Computed values

Calculations on a Ga atom (with a share of the trapped electrons; neighbours O at 1.86, 1.89 and 1.95 Å; nearest metal Ga at 2.58 Å; 1.44 Å from the defect) at an O vacancy holding one H (charge -1; as H on metal; the missing O was bonded to 2 Ga and 1 Zn; nearest metals Ga at 1.4 Å, Ga at 1.4 Å, Zn at 1.9 Å, Ga at 3.8 Å and In at 3.8 Å) in low-density amorphous structure of InGaZnO4 at 5.24 grams per cubic centimetre with HSE06 ΔSCF on r2SCAN geometries (remark: not checked against measurements; a learned potential made the glass; metals trap two of the electrons, and in HSE06 such forms are almost never as stable as charge +1; without the cell's charged background, about 0.2 eV higher per unit of positive charge) yield a Ga 2p core-level binding energy shift relative to the Ga average in the defect-free film of -0.44 eV. With HSE06 ΔSCF, we obtain for a Ga atom (bonded to 3 N at 1.83 to 1.87 Å; 2.3 Å from the defect's centre; 0.6 Å into the GaN from the interface at the Ga face (0001) of GaN) at an N vacancy (charge +3; 1.4 Å into the GaN from the interface at the Ga face (0001) of GaN) in a stack of GaN with Si3N4 films on its polar faces (remark: atoms' shifts narrowly missed their lab check; one small model of the interface) a change in the same atom's Ga 2p binding energy on introducing the defect of 2.14 eV.